Q: What does RPBE on rescaled rev-vdW-DF2 geometries give for Zn on one N site 4.3 Å below the TiN(100) surface (remark: the same calculation in rev-vdW-DF2 missed its lab check on pure metals)?
A: The E_sub(Zn_N), references solid Zn and gaseous NH3 − 3/2 H2 is 5.78 eV.

Q: What does r²SCAN give for K_Ru in a-Ru37Ta37N26 (unweighted average over sites) (remark: not checked against measurements; a learned potential made the glass; only 2 sites gave a value)?
A: The formation energy of the substitutional atom, bulk K and Ru references is 4.58 eV.

Q: What does RPBE on r²SCAN geometries give for B_W in a-W2C (unweighted average over sites) (remark: not checked against measurements; a learned potential made the glass)?
A: The formation energy of the substitutional atom, bulk B and W references is 0.90 eV.

Task: estimate the BEEF-vdW on rescaled rev-vdW-DF2 geometries result for Ni/Si-terminated NiSi(010) with one Ni atom 5.0 Å below the surface replaced by Mg (b < a < c setting) (remark: the same calculation in rev-vdW-DF2 missed its lab check on pure metals).
Answer: formation energy of substitutional Mg on the Ni site, referenced to solid Mg and ferromagnetic solid Ni 2.45 eV

Q: What does RPBE on rescaled rev-vdW-DF2 geometries give for the Ir_Al defect 5.5 Å beneath the Al-terminated (110) surface of γ-TiAl (planes indexed using the cell with four atoms) (remark: the same calculation in rev-vdW-DF2 missed its lab check on pure metals)?
A: The Ir_Al defect formation energy with chemical potentials from solid Ir and solid Al is -0.98 eV.

Q: What does RPBE on rescaled rev-vdW-DF2 geometries give for Zn-doped ferromagnetic Ni(100) (one Ni site substituted, 1.7 Å below the surface) (remark: the same calculation in rev-vdW-DF2 missed its lab check on pure metals)?
A: The formation energy of substitutional Zn on the Ni site, referenced to solid Zn and ferromagnetic solid Ni is -0.33 eV and the E_segr from a like site at 5.2 Å depth to this site (negative if exothermic) is 0.07 eV.

Task: estimate the RPBE on r²SCAN geometries result for Sb_Ru in a-Ru50Zr50 (unweighted average over sites) (remark: not checked against measurements; a learned potential made the glass).
Answer: formation energy of the substitutional atom, bulk Sb and Ru references -0.32 eV

Task: estimate the r²SCAN+rVV10 on rescaled rev-vdW-DF2 geometries result for Ge substituting for one Ti atom 4.6 Å beneath the Si/Ti-terminated (131) surface of C54 TiSi2 (cell edges a₀ < b₀ < c₀) (remark: the same calculation in rev-vdW-DF2 missed its lab check on pure metals).
Answer: Ge_Ti defect formation energy with chemical potentials from solid Ge and solid Ti 4.36 eV

Q: What does BEEF-vdW on rescaled rev-vdW-DF2 geometries give for the Ru(10-11) slab with a single Zn-for-Ru substitution at 2.3 Å depth (remark: the same calculation in rev-vdW-DF2 missed its lab check on pure metals)?
A: The Zn_Ru defect formation energy with chemical potentials from solid Zn and solid Ru is 0.62 eV and the E_segr from a like site at 4.4 Å depth to this site (negative if exothermic) is 0.19 eV.

Task: estimate the BEEF-vdW on rescaled rev-vdW-DF2 geometries result for Si/Ti-terminated TiSi(210) with one Si atom 0.7 Å below the surface replaced by Br (b < c < a setting, Br moves off the lattice site on relaxation) (remark: the same calculation in rev-vdW-DF2 missed its lab check on pure metals).
Answer: Br-for-Si substitutional energy with μ(Br) = E(HBr, gas) − ½E(H2, gas) and μ(Si) = E(solid Si) per atom 0.31 eV and E_segr from a like site at 5.0 Å depth to this site (negative if exothermic) -3.09 eV

Task: estimate the RPBE on rescaled rev-vdW-DF2 geometries result for Pd in place of one Cu atom 5.4 Å below the Cu(100) surface (remark: the same calculation in rev-vdW-DF2 missed its lab check on pure metals).
Answer: Pd_Cu defect formation energy with chemical potentials from solid Pd and solid Cu -0.41 eV

Q: What does RPBE on rescaled rev-vdW-DF2 geometries give for Pd in place of one Si atom 3.1 Å below the Ni-terminated δ-Ni2Si(100) surface (axes b < a < c) (remark: the same calculation in rev-vdW-DF2 missed its lab check on pure metals; the clean slab may be magnetic; a whole plane shifted sideways, so it may depend on the slab's size)?
A: The Pd_Si defect formation energy with chemical potentials from solid Pd and solid Si is 2.06 eV.

Task: estimate the rev-vdW-DF2 result for the Mo/Si-terminated tetragonal MoSi2(110) surface with one top-plane Si atom replaced by S (sulfur relaxes away from the ideal site) (remark: this method missed its lab check on pure metals).
Answer: formation energy of substitutional S on the Si site relative to H2S(g) − H2(g) and Si(s) -0.96 eV and E_segr from a like site at 4.5 Å depth to this site (negative if exothermic) -1.90 eV

Task: estimate the r²SCAN+rVV10 on rescaled rev-vdW-DF2 geometries result for Ti in place of one Co atom 1.9 Å below the Co/Si-terminated CoSi2(110) surface (Ti relaxes off the site) (remark: the same calculation in rev-vdW-DF2 missed its lab check on pure metals; metastable, as the impurity lies lower away from the site).
Answer: formation energy of substitutional Ti on the Co site, referenced to solid Ti and ferromagnetic solid Co 1.12 eV

Q: What does r²SCAN+rVV10 on rescaled rev-vdW-DF2 geometries give for a single Nb_Ir defect on a site 2.2 Å under the stepped (211) surface of Ir (remark: the same calculation in rev-vdW-DF2 missed its lab check on pure metals)?
A: The Nb_Ir defect formation energy with chemical potentials from solid Nb and solid Ir is -2.48 eV and the E_segr from a like site at 4.6 Å depth to this site (negative if exothermic) is -0.50 eV.

Q: What does r²SCAN give for P_W in a-WSi2 (unweighted average over sites) (remark: not checked against measurements; a learned potential made the glass)?
A: The formation energy of the substitutional atom, bulk P and W references is 1.43 eV.

Q: What does r²SCAN give for Pt_Ti in a-TiSi (unweighted average over sites) (remark: not checked against measurements; a learned potential made the glass)?
A: The formation energy of the substitutional atom, bulk Pt and Ti references is 0.16 eV.

Q: What does PBEsol on r²SCAN geometries give for Hf_Zr in a-Ni50Zr50 (unweighted average over sites) (remark: not checked against measurements; a learned potential made the glass; only 2 sites gave a value)?
A: The formation energy of the substitutional atom, bulk Hf and Zr references is -0.04 eV.

Q: What does rev-vdW-DF2 give for substitutional Sc on one Al site 4.0 Å below the Al-terminated Al3Ta(110) surface (remark: this method missed its lab check on pure metals)?
A: The Sc_Al defect formation energy with chemical potentials from solid Sc and solid Al is 0.59 eV.

Q: What does r²SCAN+rVV10 on rescaled rev-vdW-DF2 geometries give for a single Rh_Mo defect on a site 0.7 Å under the stepped (321) surface of Mo (remark: the same calculation in rev-vdW-DF2 missed its lab check on pure metals)?
A: The Rh_Mo defect formation energy with chemical potentials from solid Rh and solid Mo is -0.25 eV and the E_segr from a like site at 4.0 Å depth to this site (negative if exothermic) is -0.78 eV.

Task: estimate the BEEF-vdW on rescaled rev-vdW-DF2 geometries result for Br in place of one Ru atom 2.1 Å below the Al/Ru-terminated RuAl(110) surface (remark: the same calculation in rev-vdW-DF2 missed its lab check on pure metals).
Answer: Br-for-Ru substitutional energy with μ(Br) = E(HBr, gas) − ½E(H2, gas) and μ(Ru) = E(solid Ru) per atom 3.46 eV and E_segr from a like site at 4.2 Å depth to this site (negative if exothermic) -0.33 eV

Task: estimate the r²SCAN+rVV10 on rescaled rev-vdW-DF2 geometries result for substitutional Mg replacing one N atom in the outermost plane of the N-terminated ε-TaN(10-11) surface (magnesium relaxes away from the ideal site) (remark: the same calculation in rev-vdW-DF2 missed its lab check on pure metals).
Answer: E_sub(Mg_N), references solid Mg and gaseous NH3 − 3/2 H2 1.91 eV

Task: estimate the RPBE on rescaled rev-vdW-DF2 geometries result for the Ti(0001) slab with a single Ni-for-Ti substitution at 4.5 Å depth (remark: the same calculation in rev-vdW-DF2 missed its lab check on pure metals; magnetic, but relaxed without spin).
Answer: substitutional incorporation energy of Ni from its ferromagnetic elemental solid, with the displaced Ti placed in solid Ti -0.16 eV

Task: estimate the PBEsol on r²SCAN geometries result for Sb on Ti's site in amorphous Ru50Ti50 (mean over sites) (remark: not checked against measurements; a learned potential made the glass; only 1 site gave a value).
Answer: formation energy of the substitutional atom, bulk Sb and Ti references 0.50 eV

Q: What does r²SCAN+rVV10 on rescaled rev-vdW-DF2 geometries give for Pd substituting for one Al atom at a depth of 2.3 Å in Al-terminated θ-CuAl2(001) (remark: the same calculation in rev-vdW-DF2 missed its lab check on pure metals)?
A: The Pd_Al defect formation energy with chemical potentials from solid Pd and solid Al is -0.82 eV and the E_segr from a like site at 4.7 Å depth to this site (negative if exothermic) is -0.01 eV.

Task: estimate the RPBE on rescaled rev-vdW-DF2 geometries result for Ir substituting for one Zr atom at a depth of 4.6 Å in Si-terminated ZrSi2(021) (b > a > c) (remark: the same calculation in rev-vdW-DF2 missed its lab check on pure metals).
Answer: Ir_Zr defect formation energy with chemical potentials from solid Ir and solid Zr 2.62 eV

Task: estimate the r²SCAN result for K_Zr in a-Cu50Zr50 (unweighted average over sites) (remark: not checked against measurements; a learned potential made the glass; only 1 site gave a value).
Answer: formation energy of the substitutional atom, bulk K and Zr references 3.42 eV

Q: What does RPBE on rescaled rev-vdW-DF2 geometries give for Ga substituting for one Si atom at a depth of 0.4 Å in Sc-terminated ScSi(010) (b > a > c) (remark: the same calculation in rev-vdW-DF2 missed its lab check on pure metals; run without spin, though it may be magnetic)?
A: The substitutional incorporation energy (Ga source: gaseous GaH3 minus 3/2 H2, Si sink: crystalline Si) is -1.03 eV and the E_segr from a like site at 5.4 Å depth to this site (negative if exothermic) is -0.26 eV.

Task: estimate the r²SCAN+rVV10 on rescaled rev-vdW-DF2 geometries result for the Al/Co-terminated (110) face of CoAl with one palladium atom substituted at a top-layer aluminum site (remark: the same calculation in rev-vdW-DF2 missed its lab check on pure metals; the slab may have a lower magnetic state).
Answer: Pd_Al defect formation energy with chemical potentials from solid Pd and solid Al 1.72 eV and E_segr from a like site at 4.1 Å depth to this site (negative if exothermic) -0.80 eV

Task: estimate the RPBE on rescaled rev-vdW-DF2 geometries result for the Rh(111) slab with a single Nb-for-Rh substitution at 2.2 Å depth (remark: the same calculation in rev-vdW-DF2 missed its lab check on pure metals).
Answer: Nb_Rh defect formation energy with chemical potentials from solid Nb and solid Rh -2.40 eV and E_segr from a like site at 4.3 Å depth to this site (negative if exothermic) -0.55 eV

Q: What does rev-vdW-DF2 give for the H_Si defect at a site 2.1 Å beneath the Ru/Si-terminated (110) surface of CsCl-structured RuSi (including vacancy formation, with H sitting at the side of the vacancy) (remark: this method missed its lab check on pure metals)?
A: The E_subst(H_Si) relative to ½ H2(g) and Si(s) is 1.97 eV and the E_segr from a like site at 4.2 Å depth to this site (negative if exothermic) is 0.14 eV.

Q: What does RPBE on r²SCAN geometries give for Ti_Ru in a-Ru46W28N26 (unweighted average over sites) (remark: not checked against measurements; a learned potential made the glass; only 2 sites gave a value)?
A: The formation energy of the substitutional atom, bulk Ti and Ru references is -1.91 eV.